First-principles data

Q: What does r2SCAN give for a substitutional niobium impurity at the lead site in rhombohedral ordered PbZr$_{0.5}$Ti$_{0.5}$O$_3$ (R3m) (site 3a, first coordination shell 9 × O, average site–O distance 2.77 Å)?
A: The nearest-neighbor Nb-O distance (charge state +3) is 1.89 Å, the magnitude of the Nb displacement from its lattice site for defect charge +3 is 0.80 Å, the nearest-neighbor Nb-O distance (charge state +2) is 1.99 Å, the magnitude of the Nb displacement from its lattice site for defect charge +2 is 0.81 Å, the nearest-neighbor Nb-O distance (charge state +1) is 2.06 Å and the magnitude of the Nb displacement from its lattice site for defect charge +1 is 0.98 Å.

Q: What does HSE06 give for a substitutional niobium impurity at the yttrium site in YAG (Y$_3$Al$_5$O$_{12}$) (Ia$\bar{3}$d)?
A: The nearest-neighbor Nb-O distance (charge state +2) is 2.08 Å, the magnitude of the Nb displacement from its lattice site for defect charge +2 is 0.01 Å, the nearest-neighbor Nb-O distance (charge state +1) is 2.15 Å, the magnitude of the Nb displacement from its lattice site for defect charge +1 is 0.00 Å, the nearest-neighbor Nb-O distance (charge state 0) is 2.26 Å and the magnitude of the Nb displacement from its lattice site for defect charge 0 is 0.00 Å.

Q: What does DD-RSH-CAM give for Nb on Si's site in HfSiO4 (I41/amd)?
A: The nearest-neighbor Nb-O distance (charge state -4) is 1.99 Å, the magnitude of the Nb displacement from its lattice site for defect charge -4 is 0.43 Å, the nearest-neighbor Nb-O distance (charge state -5) is 2.01 Å and the magnitude of the Nb displacement from its lattice site for defect charge -5 is 0.51 Å.

Task: estimate the HSE06 result for the adjacent Nb_Mo–O_Te complex in free-standing monolayer 2H-MoTe$_2$ (remark: such sites, shapes and spins missed their lab check).
Answer: Nb–O bond length to the nearest neighbor (q = 0) 1.98 Å, Bader charge of Nb for the defect in charge state 0 1.48 e, O–Nb bond length to the nearest neighbor (q = 0) 1.98 Å, Bader charge of O for the defect in charge state 0 -1.17 e, total magnetic moment (spin only) in charge state -1 0.0 Bohr magnetons and Nb–O bond length to the nearest neighbor (q = -1) 2.03 Å